ZnFeO2 (Pmmm), on the lattice of CdFeO2
functional: DFT-PBE
net magnetization: 0.0 Bohr magnetons per atom

B8FeW3 (P3m1, trigonal)
functional: DFT-PBE
net magnetization: 0.1 Bohr magnetons per atom